First-principles data

crystal  symmetry  system  functional  result
Zn11NiCa  C2/m  -  r2SCAN  hyperbolic bandwidth 0.00 eV; average interband contribution to Im(ε) in the 800–2500 nm range 53
Ga3Co14Y2  R3m  -  r2SCAN  slope of ln(magnetic moment) vs. ln(volume) 0.70; bulk modulus −V(∂P/∂V) 140 GPa
Fe2Rh  I4/mmm  -  r2SCAN  CIE L* 80; a* value 0.00; b* 0.00; chroma C* 0.00
Ni2CoW  I-4m2  -  r2SCAN  Co-site μ_spin magnitude (incl. SOC) 1.01 μ_B
OsNaOCl4  C2/m  -  r2SCAN+rVV10  in-plane conduction-band effective mass 12 m₀; m*_DOS (electrons) 6.9 m₀; effective density of states in the conduction band at 300 K 4.6e+20 cm^-3; energy separation to the next conduction band of the same spin 0.60 eV; effective hole mass 0.77 m₀; intralayer hole effective mass 0.52 m₀
Mg3CaBa4  Pmmm  -  r2SCAN  per-atom electron population of the occupied Ba(5p) states 6.0; occupied Ba 5p band center relative to the Fermi level -14.30 eV
C31H26N2O4S2  P1  -  r2SCAN with spin–orbit coupling  magnitude of the valence-band spin splitting 0.00 meV; spin splitting of the conduction band 0.00 meV
UCe3Cs4Se8  R-3m  -  r2SCAN+rVV10  heat of formation -1.9 eV/atom
RhSe3O9  Cc  -  r2SCAN  electric field gradient (EFG) V_zz at rhodium nuclei -15.1 ×10²¹ V/m²; EFG asymmetry parameter η at the Rh site 0.39
Mg2Y4C  Cmmm  -  r2SCAN  wavelength of the dip in R(λ) 480 nm; reflectivity at the dip wavelength 44 %
Pt4Ni3Ti2  C2/m  -  r2SCAN  atomic volume 14 Å³/atom
C12H32Se2Si4  P-1  -  r2SCAN+rVV10  occupied Se 4p band center relative to the valence band maximum -2.34 eV
EuBa3Br4F4  P4mm  151Eu Mössbauer spectrum  r2SCAN+rVV10  isomer shift at Eu nuclei (EuF3 standard) -15.1 mm/s; quadrupolar coupling constant at the Eu nucleus 7.77 mm/s; electric field gradient (EFG) V_zz at europium nuclei 6.18 ×10²¹ V/m²; EFG asymmetry parameter η at the Eu site 0.00
WCrO4  P2_1/c  -  r2SCAN+U  depth of the opposite-spin VBM below the overall VBM 1.57 eV; spin splitting between the conduction band edges 0.91 eV
Ag  Fm-3m  -  r2SCAN  per-atom electron population of the occupied Ag(4d) states 9.9; occupied Ag 4d band center relative to the Fermi level -4.76 eV
SnSc2P  R-3m  -  r2SCAN  ⟨V_Bader⟩(Sc) 11.7 Å3; ⟨V_Bader⟩(Sn) 36.1 Å3; ⟨V_Bader⟩(P) 27.2 Å3